Simulation summary

crystal; case; theory; remark; initial-state O 1s binding-energy shift (relative to its element's mean in the defect-free film) [eV]; initial-state O 1s binding-energy shift (relative to the same atom without the defect) [eV]
amorphous In-Ga-Zn oxide (In:Ga:Zn = 5:1:3); "O atom (bonded to 1 In, 1 Ga and 1 Zn; to 2 In, 1 Ga and 1 Zn without the defect; 3.17 Å from the defect) at interstitial H (charge -1; as a hydroxyl; nearest metals Ga at 2.4 Å, Ga at 2.6 Å, Zn at 2.6 Å, In at 2.7 Å and In at 2.8 Å)"; r2SCAN; "not checked against measurements; a learned potential made the glass; it may ionize in a larger cell; metals trap two of the electrons, and in HSE06 such forms are almost never as stable as charge +1; includes a lasting rearrangement of the glass; without the cell's charged background, about 0.2 eV higher per unit of positive charge; with the core hole its sign may differ"; -0.34; -0.85